Calculations on Y3BiO7 in Cmcm with r²SCAN yield a mean Bader charge (Y) of 2.26 e, a mean Bader charge (Bi) of 2.64 e and a mean Bader charge (O) of -1.35 e.

With r²SCAN, we obtain for Y3Cu4As4O2 in I4/mmm an electrons per atom (filled shells, As 4p) of 4.0, a band centre from the Fermi level (filled shells, As 4p) of -3.69 eV, an electrons per atom (filled shells, O 2p) of 4.9 and a band centre from the Fermi level (filled shells, O 2p) of -4.22 eV.

Calculations on PrNi<sub>2</sub>B<sub>2</sub>C in I4/mmm with r²SCAN yield a permittivity at 633 nm (ε1) of 6.2 and a permittivity at 633 nm (ε2) of 18.

Calculations on HfTaNb<sub>2</sub> in P4/mmm with r²SCAN (remark: metallic, and in good metals electrons carry most of the heat) yield a bulk over shear modulus of 3.72, a longitudinal sound speed of 4.17 km/s, a transverse sound speed of 1.86 km/s, a mean sound speed of 2.09 km/s, a Debye temperature of 233 K and a minimum lattice thermal conductivity of 0.61 W/(m K).

With r²SCAN, we obtain for La6Fe2In in Immm a formation energy of -0.07 eV/atom.

With r²SCAN, we obtain for SrAgZnGa<sub>2</sub> in I-4m2 a volume of 21.1 Å³/atom.

Calculations on trigonal Rb3Ag2RhCl9 in P-3m1, No. 164 with r²SCAN+rVV10 yield a formation energy of -1.42 eV/atom.

Calculations on Pd13Se2 in P-1 with r²SCAN yield a plasma frequency of 2.78 eV, a rms Fermi velocity of 2.39 ×10⁵ m/s, a resistivity times mean free path of 16.8 ×10⁻¹⁶ Ω m², a lowest plasma frequency of 2.49 eV, a highest plasma frequency of 3.00 eV and a resistivity times mean free path along best axis of 15.6 ×10⁻¹⁶ Ω m².

Calculations on Y3CS2 in Immm with r²SCAN yield an elastic constant (C11) of 208 GPa, an elastic constant (C12) of 35.3 GPa, an elastic constant (C13) of 75.1 GPa, an elastic constant (C22) of 246 GPa, an elastic constant (C23) of 39.0 GPa and an elastic constant (C33) of 183 GPa.

With r²SCAN, we obtain for Sc2CoSn6 in Cmmm a volume of 22.3 Å³/atom.

Calculations on Fr<sub>4</sub>KF<sub>5</sub> in I4/m with r²SCAN yield a mean Bader charge (Fr) of 0.90 e, a mean Bader charge (K) of 0.89 e and a mean Bader charge (F) of -0.90 e.

With r²SCAN, we obtain for TiTa<sub>5</sub>Mn<sub>6</sub> in Cmmm a states at the Fermi level per eV per atom of its element (Ti 3d) of 0.15, a states at the Fermi level per eV per atom of its element (Ta 5d) of 0.13 and a states at the Fermi level per eV per atom of its element (Mn 3d) of 0.51.

With HSE06, we obtain for LiU<sub>3</sub>O<sub>8</sub> in Amm2 a calculated least direct gap of 3.48 eV.

With r²SCAN, we obtain for K<sub>3</sub>Zn<sub>2</sub>F<sub>9</sub> in P-3m1 a site moments (Zn) of 0.26 μB.

With r²SCAN, we obtain for BaMg<sub>2</sub>PdZn in P4/mmm a mean interband ε2 from 800 to 2500 nm of 11.

With r²SCAN, we obtain for V<sub>2</sub>Mn<sub>21</sub>C<sub>6</sub> in P1 a states at the Fermi level of 0.49 per eV per atom.